Computed values

tetragonal ordered W<sub>0.75</sub>Mo<sub>0.25</sub>Si<sub>2</sub> [P4/mmm], neutral Si vacancy defect (site 3 of 4), supercell of 48 atoms by DFT-r2SCAN => avg. 1NN radial relaxation around the defect (+ outward, − inward) -0.027 Å, max. displacement of host atoms 0.129 Å
monoclinic ordered In<sub>0.25</sub>Ga<sub>0.375</sub>Al<sub>0.375</sub>P [Pm], neutral Al vacancy defect (site 1 of 3), supercell of 32 atoms by DFT-r2SCAN => avg. 1NN radial relaxation around the defect (+ outward, − inward) -0.093 Å, max. displacement of host atoms 0.188 Å